First-principles data

With r2SCAN+rVV10, we obtain for amorphous Si78Y22 oxynitride with 73% N (remark: a learned potential made the glass) a harmonic heat capacity (100 K) of 0.179 J/(g K), a harmonic heat capacity (150 K) of 0.303 J/(g K), a harmonic heat capacity (200 K) of 0.412 J/(g K), a harmonic heat capacity (250 K) of 0.505 J/(g K), a harmonic heat capacity (300 K) of 0.582 J/(g K) and a harmonic heat capacity (400 K) of 0.696 J/(g K).

With r2SCAN+rVV10, we obtain for amorphous Sb27As17Te50Se6 (remark: a learned potential made the glass) a harmonic heat capacity (500 K) of 0.216 J/(g K) and a harmonic heat capacity (600 K) of 0.217 J/(g K).

Calculations on a-Hf0.75Nb0.25Ox with r2SCAN+rVV10 (remark: a learned potential made the glass) yield a harmonic heat capacity (500 K) of 0.362 J/(g K) and a harmonic heat capacity (600 K) of 0.375 J/(g K).

With r2SCAN+rVV10, we obtain for amorphous tin indium zinc oxide (Sn0.67In0.24Zn0.09O1.79) (remark: a learned potential made the glass) a harmonic heat capacity (500 K) of 0.441 J/(g K) and a harmonic heat capacity (600 K) of 0.455 J/(g K).

Calculations on amorphous tin-germanium-antimony-tellurium (10 at.% Sn, 50 at.% Ge, 10 at.% Sb and 30 at.% Te) with r2SCAN+rVV10 (remark: a learned potential made the glass) yield a harmonic heat capacity (100 K) of 0.189 J/(g K), a harmonic heat capacity (150 K) of 0.219 J/(g K), a harmonic heat capacity (200 K) of 0.232 J/(g K), a harmonic heat capacity (250 K) of 0.239 J/(g K), a harmonic heat capacity (300 K) of 0.243 J/(g K) and a harmonic heat capacity (400 K) of 0.247 J/(g K).

With r2SCAN+rVV10, we obtain for amorphous Hf60Zr40 oxide (remark: a learned potential made the glass) a harmonic heat capacity (100 K) of 0.130 J/(g K), a harmonic heat capacity (150 K) of 0.199 J/(g K), a harmonic heat capacity (200 K) of 0.253 J/(g K), a harmonic heat capacity (250 K) of 0.294 J/(g K), a harmonic heat capacity (300 K) of 0.323 J/(g K) and a harmonic heat capacity (400 K) of 0.360 J/(g K).

Calculations on a-Al0.63P0.3Si0.07Ox with r2SCAN+rVV10 (remark: a learned potential made the glass) yield a harmonic heat capacity (100 K) of 0.241 J/(g K), a harmonic heat capacity (150 K) of 0.402 J/(g K), a harmonic heat capacity (200 K) of 0.542 J/(g K), a harmonic heat capacity (250 K) of 0.658 J/(g K), a harmonic heat capacity (300 K) of 0.753 J/(g K) and a harmonic heat capacity (400 K) of 0.892 J/(g K).

With r2SCAN+rVV10, we obtain for a-AlHfSrOx (Al:Hf:Sr = 77:17:6) (remark: a learned potential made the glass) a harmonic heat capacity (500 K) of 0.664 J/(g K) and a harmonic heat capacity (600 K) of 0.696 J/(g K).

With r2SCAN+rVV10, we obtain for a-Al0.56Si0.34Y0.1Ox (remark: a learned potential made the glass) a harmonic heat capacity (500 K) of 0.904 J/(g K) and a harmonic heat capacity (600 K) of 0.955 J/(g K).

Calculations on a-B0.51Si0.49Ox with r2SCAN+rVV10 (remark: a learned potential made the glass) yield a harmonic heat capacity (100 K) of 0.301 J/(g K), a harmonic heat capacity (150 K) of 0.451 J/(g K), a harmonic heat capacity (200 K) of 0.582 J/(g K), a harmonic heat capacity (250 K) of 0.697 J/(g K), a harmonic heat capacity (300 K) of 0.797 J/(g K) and a harmonic heat capacity (400 K) of 0.957 J/(g K).

With r2SCAN+rVV10, we obtain for a-Bi0.63Pb0.24Zn0.13Ox (remark: a learned potential made the glass; the cells have voids) a harmonic heat capacity (500 K) of 0.257 J/(g K) and a harmonic heat capacity (600 K) of 0.262 J/(g K).

With r2SCAN+rVV10, we obtain for a-Zn0.74Si0.26Ox (remark: a learned potential made the glass) a harmonic heat capacity (500 K) of 0.647 J/(g K) and a harmonic heat capacity (600 K) of 0.672 J/(g K).